Simulation summary

NbSi2 [P6222], silicon self-interstitial by PBEsol + transition-state theory with r2SCAN vibrations (remark: the same calculation in r2SCAN missed its lab check on diffusion in compounds) → log10 of the basal-plane defect diffusion coefficient in cm²/s at 300 °C -5.9
PdSi [Pnma], V_Pd-V_Si divacancy by RPBE + transition-state theory with r2SCAN vibrations (remark: the same calculation in r2SCAN missed its lab check on diffusion in compounds; a lower path may exist) → lg D of the migrating defect in the [100] direction (a axis), D in cm² s⁻¹, 300 °C -9.3
CaSi [Cmcm], Si vacancy by r2SCAN + transition-state theory with r2SCAN vibrations (remark: this method missed its lab check on diffusion in compounds; uses lower magnetic states in which it wasn't relaxed) → lg D of the migrating defect in the [001] direction (c axis), D in cm² s⁻¹, 300 °C -8.7
Zr adatom on CrB-structured ZrSi(111) with mixed Si–Zr termination, without reconstruction, thermodynamically most stable termination by RPBE + transition-state theory with r2SCAN vibrations (remark: the same calculation in r2SCAN missed its lab check on pure metals' adatoms; uses lower magnetic states in which it wasn't relaxed; the path runs obliquely to this direction) → log10 D_defect (cm²/s) at 300 °C, ∥ [1-10] -9.8, log10 of the mass-transfer surface diffusivity δs·Ds in cm^3/s along [1-10] at 100 °C, stoichiometric composition -56.0, log10 of the mass-transfer surface diffusivity δs·Ds in cm^3/s along [1-10] at 300 °C, stoichiometric composition -39.9, log10 of the mass-transfer surface diffusivity δs·Ds in cm^3/s along [1-10] at 400 °C, stoichiometric composition -35.4
Si adatom on the Si-terminated (011) surface of MnP-type NiSi, without reconstruction, thermodynamically most stable termination by RPBE + transition-state theory with r2SCAN vibrations (remark: the same calculation in r2SCAN missed its lab check on pure metals' adatoms) → log10 D_defect (cm²/s) at 300 °C, ∥ [100] -7.4, log10 of the mass-transfer surface diffusivity δs·Ds in cm^3/s along [100] at 100 °C, stoichiometric composition -20.0, log10 of the mass-transfer surface diffusivity δs·Ds in cm^3/s along [100] at 300 °C, stoichiometric composition -16.1, log10 of the mass-transfer surface diffusivity δs·Ds in cm^3/s along [100] at 400 °C, stoichiometric composition -15.0
the La adatom on Si-terminated ThSi2-type LaSi2(112), ideal cut, lowest-energy termination by RPBE + transition-state theory with r2SCAN vibrations (remark: the same calculation in r2SCAN missed its lab check on pure metals' adatoms; uses lower magnetic states in which it wasn't relaxed; this ideal face wouldn't be stable in equilibrium) → base-10 logarithm of the defect diffusion coefficient (cm²/s) across [-110] at 300 °C -11.1, log10 of the surface mass-transport diffusivity δD (cm³/s) at 100 °C across [-110], stoichiometric crystal -61.5, log10 of the surface mass-transport diffusivity δD (cm³/s) at 300 °C across [-110], stoichiometric crystal -43.1, log10 of the surface mass-transport diffusivity δD (cm³/s) at 400 °C across [-110], stoichiometric crystal -38.0
TiSi2 [Fddd], titanium self-interstitial, a < b < c axis setting by r2SCAN + transition-state theory with r2SCAN vibrations (remark: this method missed its lab check on diffusion in compounds) → lg D of the migrating defect in the [100] direction (a axis), D in cm² s⁻¹, 300 °C -10.8
NiAl [Pm-3m], nickel self-interstitial by r2SCAN + transition-state theory with r2SCAN vibrations (remark: this method missed its lab check on diffusion in compounds) → log10 of the defect diffusion coefficient in cm²/s at 300 °C -4.9
surface vacancy on fcc Al(110), ideal, unreconstructed surface by r2SCAN + transition-state theory with r2SCAN vibrations (remark: this method missed its lab check on pure metals' adatoms; this ideal face wouldn't be stable in equilibrium) → base-10 logarithm of the defect diffusion coefficient (cm²/s) across [-110] at 300 °C -6.2
Si adatom on the Si-terminated (011) surface of MnP-type RhSi, without reconstruction, thermodynamically most stable termination by PBEsol + transition-state theory with r2SCAN vibrations (remark: the same calculation in r2SCAN missed its lab check on pure metals' adatoms) → log10 D_defect (cm²/s) at 300 °C, ∥ [100] -14.5, log10 of the mass-transfer surface diffusivity δs·Ds in cm^3/s along [100] at 100 °C, stoichiometric composition -35.6, log10 of the mass-transfer surface diffusivity δs·Ds in cm^3/s along [100] at 300 °C, stoichiometric composition -26.4, log10 of the mass-transfer surface diffusivity δs·Ds in cm^3/s along [100] at 400 °C, stoichiometric composition -23.9
TaSi2(11-20) surface Ta vacancy (C40, Si/Ta-terminated), without reconstruction, thermodynamically most stable termination by r2SCAN + transition-state theory with r2SCAN vibrations (remark: this method missed its lab check on pure metals' adatoms; a lower path may exist; a lower form of the defect may exist; may not be converged with the cell's size; this ideal face wouldn't be stable in equilibrium) → base-10 logarithm of the defect diffusion coefficient (cm²/s) across [001] at 300 °C -21.9
CuAl2 [I4/mcm], Cu_Al–V_Al defect complex by r2SCAN + transition-state theory with r2SCAN vibrations (remark: this method missed its lab check on diffusion in compounds; a lower path may exist) → log10 of the basal-plane defect diffusion coefficient in cm²/s at 300 °C -8.8
surface vacancy on fcc Cu(110), ideal, unreconstructed surface by r2SCAN + transition-state theory with r2SCAN vibrations (remark: this method missed its lab check on pure metals' adatoms) → log10 D_defect (cm²/s) at 300 °C, ∥ [-110] -7.8, log10 of the surface mass-transport diffusivity δD (cm³/s) at 100 °C along [-110] -22.9, log10 of the surface mass-transport diffusivity δD (cm³/s) at 300 °C along [-110] -18.4, log10 of the surface mass-transport diffusivity δD (cm³/s) at 400 °C along [-110] -17.1
missing copper atom on the C2/m CuAl(001) surface terminated by both aluminum and copper, ideal surface cut, minimum-energy termination, setting with β = 125° by RPBE + transition-state theory with r2SCAN vibrations (remark: the same calculation in r2SCAN missed its lab check on pure metals' adatoms) → log10 D_defect (cm²/s) at 300 °C, ∥ [0-10] -7.3, log10 of the mass-transfer surface diffusivity δs·Ds in cm^3/s along [0-10] at 100 °C, stoichiometric composition -20.4, log10 of the mass-transfer surface diffusivity δs·Ds in cm^3/s along [0-10] at 300 °C, stoichiometric composition -16.8, log10 of the mass-transfer surface diffusivity δs·Ds in cm^3/s along [0-10] at 400 °C, stoichiometric composition -15.8
Ta adatom on Al/Ta-terminated D022 Al3Ta(112), ideal, unreconstructed surface by PBEsol + transition-state theory with r2SCAN vibrations (remark: the same calculation in r2SCAN missed its lab check on pure metals' adatoms; its lowest form is Ta on Al's site plus Al adatom; a lower path may exist) → log10 D_defect (cm²/s) at 300 °C, ∥ [11-1] -21.1, log10 of the mass-transfer surface diffusivity δs·Ds in cm^3/s along [11-1] at 100 °C, stoichiometric composition -60.7, log10 of the mass-transfer surface diffusivity δs·Ds in cm^3/s along [11-1] at 300 °C, stoichiometric composition -42.7, log10 of the mass-transfer surface diffusivity δs·Ds in cm^3/s along [11-1] at 400 °C, stoichiometric composition -37.7
Ni vacancy on Al-terminated D513 Ni2Al3(0001), without reconstruction, thermodynamically most stable termination by PBEsol + transition-state theory with r2SCAN vibrations (remark: the same calculation in r2SCAN missed its lab check on pure metals' adatoms; this ideal face wouldn't be stable in equilibrium) → log10 of the defect diffusion coefficient in cm²/s at 300 °C -18.9, log10 of the mass-transfer surface diffusivity δs·Ds in cm^3/s at 100 °C, stoichiometric composition -42.2, log10 of the mass-transfer surface diffusivity δs·Ds in cm^3/s at 300 °C, stoichiometric composition -30.4, log10 of the mass-transfer surface diffusivity δs·Ds in cm^3/s at 400 °C, stoichiometric composition -27.1